With GGA-PBEsol, we obtain for a neutral Sn_Pd center in tetragonal Pd4Zn2GaSn (space group P4/mmm, #123) (32-site supercell, all Δμ = 0 relative to the elemental phases) a formation energy of 2.2 eV. Calculations on the tetragonal MnAg3S4 (100) surface (space group I-42m, #121) (film thickness 8.4 Å) with GGA-PBEsol yield a work function of 5.5 eV. Calculations on a C_P center (site 1 of 6) in monoclinic ordered In0.5Al0.5P (space group Pm, #6) (1-in-12 replacement) with PET-OMAD-S (machine-learned potential) yield a substitution energy of 2.8 eV. With OFR2, we obtain for a neutral Ti_Nb center (next to 4 Nb and 10 Ti) in monoclinic Ti5Nb5Mo2 (space group C2/m, #12) (supercell of 36 atoms) a density of states within about 0.4 eV of the Fermi level of 1.455 states/eV per atom. Calculations on a (010) slab of monoclinic cobalt monosilicide (CoSi) (space group P21/c, #14) (film thickness 8.7 Å) with r²SCAN yield a density of states within about 0.2 eV of the Fermi level of 0.525 states/eV per atom. With GGA-PBEsol, we obtain for a (100) film of Mn2AlSi (about 8 Å thick (on the ordered crystal's own axes), with Ga for the outermost Al) a work function of 4.6 eV. Calculations on cubic Sr3Pt4Zn4 (space group I-43m, #217) with AM05 (remark: doubtful: it includes the strain energy of another functional's geometry) yield a formation energy of -0.5 eV/atom. Calculations on La3FeAu (space group C2/m) with r²SCAN yield a magnetic moment of 0.5 μB/atom. With GGA-PBEsol, we obtain for triclinic copper(II) tantalate (CuTa2O6) (space group P-1, #2) (remark: not the ground state) a bulk modulus of 107 GPa. With optB88-vdW, we obtain for the tetragonal RuIr2Cu2Al4 (100) surface (space group I-4m2, #119) (film thickness 8.1 Å) a calculated band gap of 0.0 eV. Calculations on As substituting for Ga in V2GaC (space group P63/mmc) (1 in 8) with GGA-PBEsol yield a density of states within about 0.4 eV of the Fermi level of 0.591 states/eV per atom. With r²SCAN, we obtain for orthorhombic Ga5As3Se3 (space group Pmm2, #25) a lattice constant a of 3.954 Å, a lattice constant b of 11.84 Å and a lattice constant c of 5.652 Å.